Simulation summary

Within r2SCAN, a Mo substitutional in diamond (carbon) (charge state 0, 2 unpaired spins) is found to have a Mo–C distance to the 4 nearest C neighbors of 1.86 angstrom and a radial force constant k_r between Mo and each of its 4 nearest C neighbours of 30.7 eV/Å².
Within PBEsol, a Mo-on-Si substitution in 3C-carborundum (F-43m, #216) (charge state +2) (remark: from a small supercell, whose images affect the defect strongly) is found to have a Mo–C distance to the 4 nearest C neighbors of 1.95 angstrom and a radial force constant k_r between Mo and each of its 4 nearest C neighbours of 16.5 eV/Å².